Calculated properties

Hf2TaSSe5, neutral S on the Se site (site 2 of 5) in a sheet, 27-atom cell, from the pure elements
functional: BEEF-vdW
remark: doubtful: it includes the strain energy of another functional's geometry
formation energy E_f: -0.45 eV

yttrium scandium indium nitride (Y2ScInN4) (C2/m), Mg atom occupying an In lattice site, 1 in 4
functional: DFT-HSE06
calculated widest band gap in the vicinity of the Fermi level: 1.798 eV
calculated ε(lowest unoccupied) − ε(highest occupied): 0.000 eV